## Li2CeP2 in P-3m1, trigonal, valence-band holes
r2SCAN + SOC results
remark: The undoped crystal's own electrons and holes change the coefficient by 10 μV/K or more up to 10¹⁸ per cm³ at 600 K and up to 10¹⁹ at 900 K, and the second set's often at heavier doping and lower temperature too. Those values hang on the gap, and on giving electrons and holes the same relaxation time. r2SCAN usually makes a gap too narrow. HSE06 gives these bands a gap of 1.36 eV
thermoelectric power (TEP) at room temperature with doping of 1e+18 per cubic centimetre: 740 μV K⁻¹
thermoelectric power (TEP) at room temperature with doping of 1e+19 per cubic centimetre: 541 μV K⁻¹
thermoelectric power (TEP) at room temperature with doping of 1e+20 per cubic centimetre: 345 μV K⁻¹
thermoelectric power (TEP) at room temperature with doping of 1e+21 per cubic centimetre: 158 μV K⁻¹

## silver orthosilicate in P42/n, tetragonal, valence-band holes
r2SCAN + SOC results
remark: The undoped crystal's own electrons and holes change the coefficient by 10 μV/K or more up to 10¹⁸ per cm³ at 900 K, and the second set's often at heavier doping and lower temperature too. Those values hang on the gap, and on giving electrons and holes the same relaxation time. r2SCAN usually makes a gap too narrow. HSE06 gives these bands a gap of 1.84 eV
thermoelectric power (TEP) at room temperature with doping of 1e+18 per cubic centimetre: 589 μV K⁻¹
thermoelectric power (TEP) at room temperature with doping of 1e+19 per cubic centimetre: 391 μV K⁻¹
thermoelectric power (TEP) at room temperature with doping of 1e+20 per cubic centimetre: 201 μV K⁻¹
thermoelectric power (TEP) at room temperature with doping of 1e+21 per cubic centimetre: 64 μV K⁻¹